Ta$_5$Fe$_4$Cu [P4/mmm, no. 123], with the lattice vectors of Hf$_5$Fe$_4$Cu by HSEsol => calculated band-gap energy 0.00 eV